| compound | symmetry | theory | bulk modulus [GPa] |
|---|---|---|---|
| AuAsOS | P21 | r²SCAN | 14 |